DFT results

Within r²SCAN+D3(BJ), a sheet of HfTeSe4 in #12 (1 layer) is found to have a direction-averaged hole mass m_h (harmonic mean) of 0.277 m0. Within HLE17, SiAsS in #2 is found to have a direction-averaged hole mass m_h (harmonic mean) of 1.433 m0. HfSi3O8 in #71 was studied in r2SCAN, where its direction-averaged hole mass m_h (harmonic mean) equals 1.554 m0. In2Si2O7 in Fd-3m was studied in vdW-DF, where its direction-averaged hole mass m_h (harmonic mean) equals 1.610 m0.